DFT results

| Crystal | Case | Theory | Remark | Result |
|---|---|---|---|---|
| hydroxylated α-cristobalite SiO2(101) (single silanols, 4.9 OH/nm²) | band of the antisymmetric Si-O stretch of O bonded to two Si (one mode per cell) at the reacting site after the step O-H* + SiMe3(NC4H8) → O-SiMe2(NC4H8)* + CH4, cell area 1.6 nm² | DFT (PBEsol) | not checked against measurements; the product may have lower forms; rough, from few k-points | sum of the two in-plane components of the infrared intensity per cell 130 km/mol |
| a-InGaZnO4 with 6.9 surface OH sites per nm² | band of the antisymmetric deformation of CH3 bonded to C (mixed with the scissor of CH2 bonded to C and N; 4 modes per cell) at the reacting site before the step O-SiH2(NEt2)* + H2O → O-SiH2(OH)* + HNEt2 (earlier: SiH2(NEt2)2 binds at O-H and loses NEt2 as HNEt2), cell area 1.2 nm² | r2SCAN+rVV10 | not checked against measurements; one small patch, and a learned potential made the glass | infrared intensity I_⊥ (per cell, field perpendicular to the surface plane) 6.9 km/mol |